According to MACE-MPA-0 (machine-learned potential), NiPS (P2<sub>1</sub>/c, No. 14) has a lowest ω<sub>opt</sub>(Γ) (< 0 if imaginary) of 109.1 1/cm. According to DFT (PBEsol), a (110) slab of tetrataenite (FeNi) (10.5 Å thick) has a work function of 4.73 eV. At the DFT (PBEsol) level, AlMg<sub>2</sub>Pt<sub>3</sub> (Cmmm, No. 65) shows an atomic volume of 15.0 Å³/atom. According to SG4, P substituting for Si in alpha-cristobalite SiO2 (P41212) (1 in 16) has a calculated maximum gap around the Fermi energy of 5.463 eV and a calculated energy of the lowest unoccupied state relative to the highest occupied state of 0.000 eV. As measured, undoped SiO2 (amorphous) has a band gap of 8.8 eV (photoconductivity threshold taken as the gap). At the EAM (force field) level, a (001) slab of CoNi<sub>5</sub> (P2/m, No. 10) (12.0 Å thick) shows a surface energy per unit area of 2.22 J/m2. At the r2SCAN meta-GGA level, a (0001) slab of CoMgO<sub>3</sub> (R-3, No. 148) (9.0 Å thick) shows a surface energy per unit area of 0.95 J/m2. According to HSE06 hybrid DFT, BCo<sub>2</sub>GeHf (I4mm, No. 107) has an electronic density of states near the Fermi level (within about 0.4 eV) of 0.260 states/eV per atom. According to r²SCAN+rVV10, the (10-10) surface of MnPtF6 (R-3) (4.5 Å film) (remark: not the ground state) has a net magnetization of 0.46 μB per atom. At the HSE06 hybrid DFT level, FePd<sub>4</sub>Pt<sub>4</sub> (C2/m, No. 12) shows an electronic density of states near the Fermi level (within about 0.4 eV) of 0.587 states/eV per atom, a spin polarization near E<sub>F</sub> of -45.74 % and a highest spin magnetic moment among all atomic sites of 3.792 μ_B. According to DFT-LDA, the (10-11) surface of AlB2 (P6/mmm) (10.2 Å film) (remark: doubtful: it includes the strain energy of another functional's geometry) has a surface energy per unit area of 1.85 J/m2. According to DD-RSH-CAM, a tin-for-antimony substitution (Sn<sub>Sb</sub>) in BiCu<sub>2</sub>K<sub>4</sub>Sb (Amm2, No. 38) (substitution level 1/4) has a highest spin magnetic moment among all atomic sites of 0.167 μ_B. According to r2SCAN meta-GGA, GeMnTa (P-62m, No. 189) has an electronic density of states near the Fermi level (within about 0.2 eV) of 0.541 states/eV per atom, a spin polarization near E<sub>F</sub> of 1.74 % and a highest spin magnetic moment among all atomic sites of 3.302 μ_B. According to r²SCAN+rVV10, a zinc-for-copper substitution (Zn<sub>Cu</sub>) (site 1 of 3) in Cu<sub>3</sub>Mo<sub>2</sub>O<sub>9</sub> (P-1, No. 2) (substitution level 1/6) has a total spin moment m<sub>s</sub> of the cell of 5 μ_B and a highest spin magnetic moment among all atomic sites of 0.680 μ_B. According to r2SCAN meta-GGA, a (101) slab of Hf<sub>4</sub>TiZn<sub>5</sub> (P4/mmm, No. 123) (6.3 Å thick) has a work function of 4.19 eV. At the PBEsol+DMFT level, a (110) slab of N<sub>4</sub>VZr<sub>4</sub> (I4/m, No. 87) (9.8 Å thick) shows a max. long-lived d moment (PM state) of 0.630 μ_B, a maximum short-time (τ = 0) d-shell moment of 1.907 μ_B and a quasiparticle mass renormalisation of 1.381. According to HSE12, a bromine-for-sulfur substitution (Br<sub>S</sub>) in Ag<sub>3</sub>F<sub>2</sub>S (C2/m, No. 12) (substitution level 1/5) has an electronic density of states near the Fermi level (within about 0.4 eV) of 0.098 states/eV per atom. At the r2SCAN meta-GGA level, the (100) surface of Ti5Si (Cmmm) (9.8 Å film) shows a mean NN distance of 2.685 Å, a film thickness (nucleus to nucleus) of 7.792 Å and a min. internuclear distance of 2.627 Å. According to DFT (PBEsol), Bi<sub>2</sub>Pd<sub>4</sub>Sb<sub>2</sub>Sr<sub>3</sub> (P-3m1, No. 164) has an incompressibility of 64 GPa. At the r2SCAN meta-GGA level, Cl substituting for S (next to 1 Bi and 2 In) in Bi2InS4I (C2/m) (1 in 24) shows an energy of substitution of 0.14 eV. According to MACE-MPA-0 (machine-learned potential), AuMg<sub>6</sub>Zn (I4/mmm, No. 139) has a ΔE<sub>f</sub> of -0.18 eV atom⁻¹. According to DFT-LDA, the (11-20) surface of NaZrS2 (R-3m) (3.6 Å film) has an electronic density of states near the Fermi level (within about 0.2 eV) of 0.990 states/eV per atom. According to r2SCAN meta-GGA, Pb<sub>3</sub>S<sub>2</sub>Se (P4/mmm, No. 123) has a lattice parameter a of 4.276 Å and a lattice parameter c of 18.13 Å. At the MS-B86bl level, a germanium-for-tantalum substitution (Ge<sub>Ta</sub>) in wolframite InO<sub>4</sub>Ta (P2/c, No. 13) (substitution level 1/4) shows a total spin moment m<sub>s</sub> of the cell of 1 μ_B and a highest spin magnetic moment among all atomic sites of 0.313 μ_B. At the DFT (PBEsol) level, a (001) slab of B<sub>3</sub>NbSc (Cmcm, No. 63) (6.2 Å thick) shows an electronic density of states near the Fermi level (within about 0.2 eV) of 0.512 states/eV per atom. According to DFT (PBEsol), Al<sub>3</sub>Ni<sub>2</sub>Ru<sub>3</sub>Ti<sub>2</sub> (C2/m, No. 12) has an atomic volume of 13.1 Å³/atom. According to r2SCAN meta-GGA, Co<sub>2</sub>Fe (C2/m, No. 12) (remark: doubtful: it includes the strain energy of another functional's geometry) has a ΔE<sub>f</sub> of -0.12 eV atom⁻¹. According to HSE06 hybrid DFT, a (10-10) slab of Al<sub>2</sub>As<sub>3</sub>Ga (P6<sub>3</sub>mc, No. 186) (6.9 Å thick) has a calculated E<sub>g</sub> of 2.05 eV. At the MACE-MPA-0 (machine-learned potential) level, a (001) slab of Fe<sub>2</sub>Ge (I4/mmm, No. 139) (11.6 Å thick) shows a surface energy per unit area of 2.61 J/m2. According to PET-MAD-S 1.6 (machine-learned potential), CaAu4Cd2 (I4/mmm) has a ΔE<sub>f</sub> of -0.49 eV atom⁻¹. At the MACE-MPA-0 (machine-learned potential) level, MgO<sub>8</sub>V<sub>2</sub>Zn<sub>3</sub> (R-3m, No. 166) shows a v<sub>t</sub> (polycrystal) of 3.245 km s⁻¹ and a θ<sub>D</sub> from elastic constants of 488.2 K. At the HSE06 hybrid DFT level, GaI<sub>4</sub>Y (C2/m, No. 12) shows a calculated E<sub>g</sub> of 1.90 eV. At the MACE-MPA-0 (machine-learned potential) level, an aluminum-for-zinc substitution (Al<sub>Zn</sub>) in AsNiZn (F-43m, No. 216) (substitution level 1/8) shows an energy of substitution of -0.66 eV.